Task: estimate the DFT (LDA) result for tetragonal Hg1 Pb1 Se2 in P-4m2, tetragonal ((110) biaxial strain, ε = +2%).
Answer: volume 32 Å³/atom

Q: What does HISS give for monoclinic Pt2 S4 Se4 Ti1 Zr1 in C2/m, monoclinic?
A: The calculated smallest direct gap is 1.335 eV.

Task: estimate the DFT-PBEsol result for InAl3P3As in Pm.
Answer: lowest optical phonon at the zone centre (negative if imaginary) 58.40 cm⁻¹

Task: estimate the SevenNet-0 (machine-learned potential) result for tetragonal Ag1 Au2 In1 in P4/mmm, tetragonal.
Answer: highest zone-centre vibration of the computed cell 127.3 cm⁻¹